β-Ga2O3 (C2/m) with Re on 8.33% of the Ga sites (3.2×10²¹ cm⁻³), periodic array of neutral dopants, site beside 6 O, at the undoped r2SCAN lattice, no spin-orbit coupling
functional: HSE06 on r2SCAN geometries
remark: not checked against measurements
calculated centroid of the majority-spin Re d-derived in-gap level, measured from the valence band maximum: 3.03 eV
calculated E_min(Re d, majority spin, gap) − E_VBM: 2.71 eV
calculated upper band edge of the in-gap Re d level (majority spin) above the VB edge: 3.37 eV
filling fraction of the majority-spin Re d state in the bandgap: 100 %
fraction on Re of the majority-spin Re d level in the gap: 78 %